HgZn2S3 (Fdd2, no. 43) / r²SCAN + spin-orbit coupling / undoped carriers of each sign (900 K) 5.1e+15 per cm³
Ti2O(PO4)2 (C2/m, no. 12), at 600 K / DFT (r2SCAN) / median speed (heat carriers along the best direction) 2.9 km/s / median lifetime (heat carriers along the best direction) 0.94 ps
Li2CaHfF8 (I-4) / DFT (r2SCAN) / mean phonon frequency (Li) 400 cm-1 / mean phonon frequency (Ca) 239 cm-1 / mean phonon frequency (Hf) 168 cm-1 / mean phonon frequency (F) 308 cm-1
IrSiS (P2_1/c, no. 14), p-type carriers / HSE06 + spin-orbit coupling / Seebeck coefficient at 600 K (doping 1e+18 per cm³) 622 μV/K / Seebeck coefficient at 600 K (doping 1e+19 per cm³) 426 μV/K / Seebeck coefficient at 600 K (doping 1e+20 per cm³) 252 μV/K / Seebeck coefficient at 600 K (doping 1e+21 per cm³) 118 μV/K
Y3Au3Bi4 (I-43d, no. 220) / r²SCAN+rVV10 (remark: without LO-TO splitting) / highest zone-center phonon 152 cm-1
BaMg2Sb2 (P-3m1, no. 164) / HSE06 + spin-orbit coupling / undoped Seebeck coefficient (a, 600 K) -296 μV/K / undoped Seebeck coefficient (a, 900 K) -244 μV/K / undoped Seebeck coefficient (c, 600 K) 631 μV/K / undoped Seebeck coefficient (c, 900 K) 490 μV/K
BaAs2O6 (C2/c, no. 15) / DFT (r2SCAN) / rms displacement along one axis at 0 K (Ba) 0.038 Å / rms displacement along one axis at 0 K (As) 0.036 Å / rms displacement along one axis at 0 K (O) 0.057 Å
SrPdWO6 (P312) / DFT (r2SCAN) / electron Frohlich coupling 4.34 / electron polaron binding 228 meV / electron polaron mass 8.5 m_e / hole Frohlich coupling 3.14 / hole polaron binding 164 meV / hole polaron mass 3.2 m_e